Computed values

We ran GGA-PBEsol on trigonal PbCdSTe in P3m1, #156 and found that its volume is 32.7 Å³/atom.